First-principles data

We ran r²SCAN ΔSCF on r²SCAN+rVV10 geometries on a surface O atom (bonded to H and Si, and to Cu of the adsorbate; 0.1 Å above the adsorbate-free surface's top heavy atom) beside the adsorbed product of the step O-Cu(hfac)* + HCOOH → O-Cu(O2CH)* + Hhfac (earlier: Cu(hfac)2 binds at O-H and loses hfac as Hhfac) on OH-terminated α-cristobalite SiO2(101) bearing 4.9 single Si–OH groups per square nanometer (θ = 0.61 nm⁻²) (remark: its lab check passed, but had no case like this; the product may have lower forms) and found that its core-level O 1s binding energy (from the vacuum level of the adsorbate-free surface, calibrated to one measured line) is 539.59 eV, its core-level O 1s binding-energy shift (relative to the substrate's own line) is 1.62 eV, its initial-state part of the O 1s shift (relative to the substrate's own line) is 1.37 eV and its final-state (screening) part of the O 1s shift (relative to the substrate's own line) is 0.25 eV.
When an O atom (bonded to C and Si) of intact adsorbed Si(OEt)4 on bare monoclinic HfO2(-111) (coverage 0.76 per nm²) is calculated with r²SCAN ΔSCF on r²SCAN+rVV10 geometries (remark: its lab check passed, but had no case like this), the core-level O 1s binding energy (from the vacuum level of the adsorbate-free surface, calibrated to one measured line) is 537.35 eV, the core-level O 1s binding-energy shift (relative to the substrate's own line) is 1.86 eV, the initial-state part of the O 1s shift (relative to the substrate's own line) is 0.41 eV and the final-state (screening) part of the O 1s shift (relative to the substrate's own line) is 1.45 eV.